{"formula": "ordered HgS0.5Se0.5", "sg": "P-4m2", "xc": "Stillinger-Weber (force field)", "volume [Å³ per atom]": 26.6}
{"formula": "In2Ga", "sg": "Fmmm", "case": "Fmm2 order", "xc": "PBEsol", "volume [Å³ per atom]": 22.9}
{"formula": "In2AlP3", "sg": "P3m1", "case": "+1.6% uniaxial strain along [0001]", "xc": "GFN1-xTB (tight binding)", "volume [Å³ per atom]": 24.8}
{"formula": "IrCoSi4", "sg": "R-3m", "case": "at 2 GPa", "xc": "PBEsol", "volume [Å³ per atom]": 13.7}